GdCu2Br5 (P4/m)
functional: the learned potential PET-OMATPES, at its own relaxed structure and not DFT's
equilibrium volume predicted by a machine-learned interatomic potential: 28.33 Å³ per atom
MLIP formation energy (MLIP-relaxed structures): -1.208 eV atom⁻¹
ΔE_MLIP vs. competing phases (all phases MLIP-relaxed): 54 meV atom⁻¹

As5S7Cl7 (P1)
functional: the learned potential PET-MAD, at its own relaxed structure and not DFT's
equilibrium volume predicted by a machine-learned interatomic potential: 30.56 Å³ per atom
MLIP formation energy (MLIP-relaxed structures): -0.276 eV atom⁻¹
ΔE_MLIP vs. competing phases (all phases MLIP-relaxed): 194 meV atom⁻¹

TiAuAl (F-43m)
functional: the learned potential PET-MAD, at its own relaxed structure and not DFT's
equilibrium volume predicted by a machine-learned interatomic potential: 18.69 Å³ per atom
MLIP formation energy (MLIP-relaxed structures): -0.452 eV atom⁻¹
ΔE_MLIP vs. competing phases (all phases MLIP-relaxed): 78 meV atom⁻¹

K4SmRhZn2 (P4/nmm)
functional: the learned potential PET-OMat, at its own relaxed structure and not DFT's
equilibrium volume predicted by a machine-learned interatomic potential: 42.94 Å³ per atom
MLIP formation energy (MLIP-relaxed structures): -0.167 eV atom⁻¹
ΔE_MLIP vs. competing phases (all phases MLIP-relaxed): 110 meV atom⁻¹

YMnV2O6 (Pmn2_1)
functional: the learned potential PET-OMATPES, at its own relaxed structure and not DFT's
equilibrium volume predicted by a machine-learned interatomic potential: 10.55 Å³ per atom
MLIP formation energy (MLIP-relaxed structures): -2.825 eV atom⁻¹
ΔE_MLIP vs. competing phases (all phases MLIP-relaxed): 28 meV atom⁻¹

Y6Ni8Zn15 (Fm-3m)
functional: the learned potential PET-OMATPES, at its own relaxed structure and not DFT's
equilibrium volume predicted by a machine-learned interatomic potential: 15.85 Å³ per atom
MLIP formation energy (MLIP-relaxed structures): -0.386 eV atom⁻¹
ΔE_MLIP vs. competing phases (all phases MLIP-relaxed): 35 meV atom⁻¹

LiErMg3O5 (Imm2)
functional: the learned potential PET-OMat, at its own relaxed structure and not DFT's
equilibrium volume predicted by a machine-learned interatomic potential: 10.62 Å³ per atom
MLIP formation energy (MLIP-relaxed structures): -2.763 eV atom⁻¹
ΔE_MLIP vs. competing phases (all phases MLIP-relaxed): 54 meV atom⁻¹